DFT results

Formula	Case	Theory	Remark	Length of the O–Si bond [Å]	Bond length between surface O and adsorbate Ta [Å]
hydroxylated α-cristobalite SiO2(101) (single silanols, 4.9 OH/nm²)	surface O atom (bonded to Si, and to Ta of the adsorbate; 0.3 Å below the adsorbate-free surface's top heavy atom) beside the adsorbed product of the step Ta-O-H* + HfCl4 → Ta-O-HfCl3* + HCl (earlier: TaCl5 binds at O-H and loses Cl as HCl, then H2O replaces the grafted group's Cl with OH, releasing HCl (four times)), adsorption density 0.61 nm⁻²	r²SCAN+rVV10	the product may have lower forms	1.62	1.91